Ba$_{2}$CuNi$_{3}$P$_{8}$ (barium copper nickel phosphide) [P$\bar{4}$m2, no. 115], -3.6% uniaxial strain along [110] by GAM → density of states within about 0.4 eV of the Fermi level 0.324 states/eV per atom, energy relative to the unstrained cell 8.331 meV/atom, uniaxial stress, positive in tension -4.105 GPa
Fe$_{5}$Co$_{6}$In intermetallic [Immm, no. 71], -0.8% biaxial strain in the (001) plane by HISS → density of states within about 0.4 eV of the Fermi level 0.154 states/eV per atom, spin polarisation near the Fermi level 37.91 %, largest spin moment on one atom 3.326 μB